Simulation summary

1. LaZnNS in #186: r2SCAN+rVV10 enthalpy of formation -1.43 eV/atom
2. TaBe₃ in #166: r2SCAN meta-GGA enthalpy of formation -0.26 eV/atom
3. Ba₂TiVO₆ in #123: r2SCAN meta-GGA enthalpy of formation -3.17 eV/atom
4. Cs2BaSnI6 in P4/mmm: HSEsol enthalpy of formation -1.38 eV/atom
5. LiTiOF₃ in #4: r2SCAN meta-GGA enthalpy of formation -3.45 eV/atom
6. α-CsCrI₃ in #194: r2SCAN meta-GGA enthalpy of formation -1.09 eV/atom
7. SrEuGe₂ in #38: r2SCAN meta-GGA enthalpy of formation -0.75 eV/atom
8. CoMnO₃(OH) in #4: r2SCAN+U enthalpy of formation -1.43 eV/atom
9. LuY₂H₄ in #166: r2SCAN meta-GGA enthalpy of formation -0.66 eV/atom
10. MnPdF4 in Cmmm: r2SCAN+U enthalpy of formation -2.16 eV/atom
11. NaCaAs in #216: r2SCAN+rVV10 enthalpy of formation -1.04 eV/atom
12. Li₄SnS₄ in #121: r2SCAN meta-GGA enthalpy of formation -1.13 eV/atom
13. Tl₂Mg₃(CN₂)₄ in #12: r2SCAN+rVV10 enthalpy of formation -0.53 eV/atom
14. LiRuF6 in R-3: r2SCAN+rVV10 enthalpy of formation -2.36 eV/atom
15. Li5YS4 in P21/m: r2SCAN meta-GGA enthalpy of formation -1.73 eV/atom
16. Pb2FeNbO6 in Amm2: r2SCAN+U enthalpy of formation -2.05 eV/atom